With r²SCAN+rVV10, we obtain for the (110) surface of KBaHfWO6 in F-43m an electron work function of 3.39 eV.
With r2SCAN meta-GGA, we obtain for the (112) facet of HfNiTa in P4/mbm (nonmagnetic calculation) an electron work function of 4.04 eV.
Calculations on the (001) facet of Ti<sub>2</sub>Zr in C2/m with r2SCAN meta-GGA yield an electron work function of 4.00 eV.
With r2SCAN meta-GGA, we obtain for the (331) facet of cubic scandium dodecaboride an electron work function of 4.21 eV.
Calculations on the (102) facet of FeMn<sub>3</sub> in Pmmm with r2SCAN meta-GGA yield an electron work function of 4.29 eV.
Calculations on the (20-21) facet of CaSn<sub>5</sub> in P-3m1 with r2SCAN meta-GGA yield an electron work function of 3.85 eV.
Calculations on the (221) facet of AgAu<sub>2</sub>Pd in P4/mmm with r2SCAN meta-GGA yield an electron work function of 4.88 eV.
Calculations on the (110) facet of IrNb<sub>6</sub>Si in Pm-3 with r2SCAN meta-GGA yield an electron work function of 4.03 eV.
With r2SCAN meta-GGA, we obtain for the (100) surface of GaSn9 in I-4 an electron work function of 4.15 eV.
With r2SCAN meta-GGA, we obtain for the (100) surface of Mo4N2H in I-4m2 an electron work function of 3.87 eV.
With r2SCAN meta-GGA, we obtain for the (100) facet of CuMn<sub>3</sub>N<sub>4</sub> in I4/mmm an electron work function of 4.08 eV.
With r²SCAN+rVV10, we obtain for the (100) facet of IrTe<sub>3</sub> in P2<sub>1</sub>/c an electron work function of 5.23 eV.
With r2SCAN meta-GGA, we obtain for the (101) facet of AsInPd<sub>5</sub> in P4/mmm an electron work function of 4.45 eV.
Calculations on the (10-10) surface of Na3VMn6Ga2As8 in P-3m1 with r2SCAN meta-GGA yield an electron work function of 3.25 eV.
With r2SCAN meta-GGA, we obtain for the (111) facet of Ni<sub>2</sub>B (dinickel boride) in I4/mcm (nonmagnetic calculation) an electron work function of 4.95 eV.
With r2SCAN meta-GGA, we obtain for the (103) facet of Cu<sub>3</sub>Fe<sub>3</sub>Ni<sub>2</sub> in P4/mmm an electron work function of 4.62 eV.
With r²SCAN+U, we obtain for the (100) facet of O<sub>4</sub>PtTi in Cmmm an electron work function of 6.34 eV.
Calculations on the (110) facet of BeC<sub>2</sub>Sc<sub>2</sub> in I4/mmm with r2SCAN meta-GGA yield an electron work function of 4.00 eV.
Calculations on the (105) facet of Ga<sub>4</sub>LiMg<sub>2</sub> in I4/mmm with r2SCAN meta-GGA yield an electron work function of 3.99 eV.
With r2SCAN meta-GGA, we obtain for the (116) facet of GeLi in I4<sub>1</sub>/amd an electron work function of 3.05 eV.
Calculations on the (131) facet of C<sub>6</sub>Hf<sub>2</sub>ScTa<sub>3</sub> in C2/m with r2SCAN meta-GGA yield an electron work function of 3.56 eV.
Calculations on the (110) facet of O<sub>4</sub>Pd<sub>3</sub>Y in Pm-3n with DFT (PBEsol) yield an electron work function of 4.20 eV.
Calculations on the (10-11) facet of CoTe (cobalt(II) telluride) in P6<sub>3</sub>/mmc with r2SCAN meta-GGA yield an electron work function of 4.89 eV.
With r²SCAN+rVV10, we obtain for the (010) facet of Sn<sub>2</sub>Te<sub>3</sub>Zr<sub>11</sub> in F222 an electron work function of 3.22 eV.
With r2SCAN meta-GGA, we obtain for the (310) facet of CLiSc<sub>3</sub> in Pm-3m an electron work function of 2.94 eV.
Calculations on the (001) facet of B<sub>9</sub>Cd<sub>2</sub>N<sub>9</sub> in P2/m with r2SCAN meta-GGA yield an electron work function of 3.66 eV.
Calculations on the (110) facet of BIr<sub>3</sub>Sc in Pm-3m with r²SCAN+rVV10 yield an electron work function of 4.72 eV.
Calculations on the (20-21) surface of BaPt3Zn2 in P6/mmm with r²SCAN+rVV10 yield an electron work function of 3.60 eV.
Calculations on the (001) facet of As<sub>5</sub>Ge<sub>2</sub>Si<sub>5</sub> in P2/m with r2SCAN meta-GGA yield an electron work function of 5.12 eV.
With r2SCAN meta-GGA, we obtain for the (111) facet of Al<sub>3</sub>Fe<sub>2</sub>Si in Fd-3m an electron work function of 4.44 eV.
With DFT (PBEsol), we obtain for the (102) surface of CsIn2SbAs in Pmmn an electron work function of 3.72 eV.
Calculations on the (110) facet of Nb<sub>5</sub>Sb<sub>2</sub>Si in I4/mcm with r²SCAN+rVV10 yield an electron work function of 4.36 eV.